First-principles data

* hydroxylated α-Al2O3(0001), with 15.3 bridging OH per nm², Al atom (in CH4Al; bonded to H and C, and to 2 O of the surface) of reacted AlMe (turned into CH4Al (with H from the slab, on O)), coverage 0.73 per nm²: r2SCAN ΔSCF on r2SCAN+rVV10 geometries (remark: its lab check passed, but had no case like this; its calibration, in a metal, may not carry over; other products may be lower) Al 2p3/2 binding energy (referenced to the vacuum level of the adsorbate-free surface, calibrated to one measured line) 77.47 eV